Crystal; Space group; Case; Theory; Remark; Result; measured
CuNiCo₂; P3m1; (11-20) face, 6.2 Å thick layer; PBEsol; -; "mean nearest-neighbour (NN) spacing 2.372 Å; slab thickness d between the centres of the outermost atoms 4.900 Å; min. internuclear distance 2.340 Å"; -
Ir₄FeTa₃; Cmmm; -; r²SCAN; -; "a-axis lattice constant 7.441 Å; b 7.986 Å; c-axis length 4.138 Å; calculated density 18.47 g/cm^3; mean nearest-neighbour (NN) spacing 2.670 Å; average nearest-neighbor distance around Fe (CN = 12) 2.770 Å"; -
Ru (ruthenium); R-3m; -; r²SCAN; -; "a-axis lattice constant 2.699 Å; c-axis length 19.30 Å; calculated density 12.40 g/cm^3; mean nearest-neighbour (NN) spacing 2.625 Å; min. internuclear distance 2.599 Å"; Ru (hcp, P63/mmc): density = 12.3 g/cm³ (300 K)
ZnCa₂NAs; P4/mmm; phosphorus substituting for arsenic (P(As)), dopant: P, 25%; LAK; -; DOS within ~0.4 eV of EF 0.072 states/eV per atom; -
FeSeS; P2₁/c; (010) face, 5.5 Å thick layer; HISS; doubtful: the k-points may have missed a band edge, or a crossing of bands; theoretical band gap Eg 2.38 eV; -
AlIn₇P₄As₄; Cm; selenium substituting for phosphorus (Se(P)) (site 2 of 4), sublattice concentration 1/12; LDA; doubtful: it includes the strain energy of another functional's geometry; ΔE_sub -0.04 eV; -
CsH₄MnO₂F₄; C2/c; -; SCAN+rVV10; -; largest local magnetic moment (spin contribution) 3.684 μ_B; -
AuIrV₅Nb; Pmm2; -; SOGGA; -; "DOS within ~0.4 eV of EF 1.070 states/eV per atom; E_mix (ref. V₆IrAu and Nb₆IrAu, both Pm-3) 32.09 meV/atom"; -